crystal	system	functional	remark	stable charge with the Fermi level at the VBM of amorphous InGaZnO4 [e]	stable charge with the Fermi level at the CBM of amorphous InGaZnO4 [e]
C_O+H near the a-SiO2/a-InGaZnO4 interface (model 2)	within non-crystalline SiO2, 1.7 Å from interface no. 1	TASK	one site in one model; shallow levels aren't counted; the passivant doesn't stay bonded at the defect; includes a wider rearrangement of the stack	4	0.00